First-principles data

A-site-ordered perovskite SrCu<sub>3</sub>Sn<sub>4</sub>O<sub>12</sub>, gap: HSE06, wavelength: 325, period: 89, width: 27, height: 134; r2SCAN+U with the gap of HSE06, with independent particles; real part of the film's complex refractive index at 325 nm 2.48; film extinction coefficient at 325 nm 0.07